compound & space group & case & measured & functional & remark & result \\
\hline
GaRb$_{3}$F$_{6}$ & Fm$\bar{3}$m & - & - & DFT-r2SCAN & - & volume 18.3 Å³ per atom \\
Mg$_{5}$Pr$_{4}$Ge$_{6}$ & Cmc2$_{1}$ & (011) facet & - & DFT-r2SCAN & - & surface energy 0.97 J/m² \\
SnTiCa$_{2}$Si$_{2}$O$_{10}$ & P$\bar{1}$ & - & - & r2SCAN+rVV10 & - & volume 11.7 Å³ per atom \\
Cr$_{2}$Ag$_{5}$F$_{12}$ & P$\bar{1}$ & - & - & r2SCAN+U & - & shear modulus 10 GPa; Young's modulus 28 GPa \\
magnesium aluminate spinel & Fd$\bar{3}$m & - & - & r2SCAN+rVV10 & - & computed band gap 6.18 eV \\
Mg$_{3}$BO$_{5}$H$_{2}$F & Pm & - & - & DFT-r2SCAN & - & net moment 0.00 μB per atom \\
Na2AgP & Cmcm & - & - & DFT-r2SCAN & - & density 3.58 g/cm³; energy above competing phases -58 meV/atom; cohesive energy 2.53 eV/atom \\
β-bismuth monoiodide & C2/m & (100) facet & - & r2SCAN+rVV10 & - & ionization potential 5.49 eV \\
β-molybdenum digermanide & I4/mmm & - & - & DFT-r2SCAN & - & shear modulus 152 GPa; Young's modulus 354 GPa \\
DyFeAl$_4$ & Pmma & - & - & DFT-r2SCAN & 4f levels left out & computed band gap 0.00 eV \\
scheelite europium orthovanadate & - & - & - & DFT-r2SCAN & - & density 5.99 g/cm³; cohesive energy 6.01 eV/atom \\
Ba3Fe2O6 & I4/mmm & - & - & PBEsol+DMFT at 600 K, paramagnetic & - & largest instantaneous local moment along one axis by DMFT 4.69 μB; paramagnet's largest lasting local moment along one axis by DMFT 4.66 μB; gap of the paramagnet by DMFT 2.04 eV \\
barium monoferrite (BaFe2S4) & I4/m & - & - & DFT-r2SCAN & - & bulk modulus 31 GPa \\
K2ZnSiTe4 & I-42m & - & - & DFT-r2SCAN & - & energy of formation -0.74 eV per atom \\
Mn3Pt5 & Cmmm & (110) surface & - & DFT-r2SCAN & - & surface energy 2.07 J/m² \\
Ba$_{2}$Si$_{5}$N$_{8}$ & Pmn2$_{1}$ & - & - & DFT-r2SCAN & - & shear modulus 109 GPa; Young's modulus 270 GPa \\
NiSbO$_{4}$ & I4$_{1}$md & - & - & DFT-r2SCAN & - & net moment 0.17 μB per atom \\
Al$_{4}$BaS$_{7}$ & Pmn2$_{1}$ & - & - & DFT-HSE06 & - & computed least direct gap 4.36 eV \\
Chevrel phase Mo$_{6}$CeS$_{8}$ & - & - & - & PBEsol+DMFT at 600 K with no 4f levels on trivalent Ce & - & magnetic ions' share of the states at the poorer edge of that gap 0.00 % \\
BaAl(BO$_{3}$)F$_{2}$ (BABF) & P$\bar{6}$2c & - & - & DFT-r2SCAN & - & shear modulus 43 GPa; Young's modulus 109 GPa \\
IrSi & Pm-3m & - & IrSi (Pnma): density 13.1 g/cm³ & DFT-r2SCAN & - & density 13.78 g/cm³; energy above competing phases 502 meV/atom; cohesive energy 6.12 eV/atom; states at Fermi level 0.47 per eV per atom \\
ordered Sb$_{2}$Se$_{2.625}$S$_{0.375}$ & P$\bar{1}$ & - & - & DFT-HSE06 & - & computed band gap 1.47 eV \\
GaRh$_{3}$La$_{2}$ & R$\bar{3}$m & - & - & revTPSS & - & energy of formation -0.79 eV per atom \\
honeycomb-ordered Ni$_{2}$Na$_{3}$SbO$_{6}$ & - & - & - & r2SCAN+U & - & largest atomic moment 1.70 μB; magnetisation 0.00 T; lead of parallel spins over the best other order -2 meV per magnetic atom \\
wurtz-stannite MgCu$_{2}$SiSe$_{4}$ & - & - & - & DFT-HSE06 & - & net moment 0.00 μB per atom \\
rutile-type chromium dioxide & - & - & density 4.89 g/cm³ (rutile, X-ray density), cohesive energy 5.16 eV per atom & DFT-r2SCAN & - & density 4.94 g/cm³; energy above competing phases -25 meV/atom; cohesive energy 5.24 eV/atom; states at Fermi level 0.14 per eV per atom \\
NaK$_{3}$P$_{2}$O$_{6}$F$_{2}$ & P$\bar{3}$m1 & (0001) facet & - & DFT-r2SCAN & - & ionization potential 5.14 eV \\
ordered Hf$_{0.875}$Ti$_{0.125}$O$_{2}$ & P1 & (100) facet & - & DFT-r2SCAN & - & surface energy 1.39 J/m² \\
Sc3Co8Sn & P3m1 & (10-13) surface & - & DFT-r2SCAN & - & surface energy 1.91 J/m² \\
CrW$_{2}$ & Cmcm & - & - & DFT-r2SCAN & - & computed band gap 0.00 eV \\
Ti3NbAl2 & P-3m1 & - & - & DFT-PBEsol & - & volume 16.2 Å³ per atom \\
FeLi$_{2}$KO$_{3}$ & Cmcm & - & - & r2SCAN+U & - & gain of the lowest order found, collinear or not, over the try's own 0.0 meV per magnetic atom; gain of a non-collinear order with the crystal held 0.0 meV per magnetic atom; gain of a non-collinear order over the lowest collinear one 0.0 meV per magnetic atom; gain of a non-coplanar order over the lowest flat or collinear one 0.0 meV per magnetic atom; lead of the lowest order, collinear or not, over parallel spins 157 meV per magnetic atom; magnetisation with spins free to turn 0.00 T \\